Computed values

According to PBE0-D3(BJ)//ωB97X-D3(BJ), dissociative ionization of gaseous RuOI2 into RuOI + I⁺ + 2 e⁻ by electron impact (remark: not checked against measurements; includes a large, rough spin-orbit shift; a ground state's spin is unsure) has a thermodynamic energy threshold E_thr at 0 K of 12.78 eV.

At the CCSD(T)//ωB97X-D3(BJ) level, the gas-phase dissociative ionization e⁻ + GaMe(CF3) → GaMe⁺ + CF3 + 2 e⁻ (remark: not checked against measurements) shows a thermodynamic energy threshold E_thr at 0 K of 9.29 eV.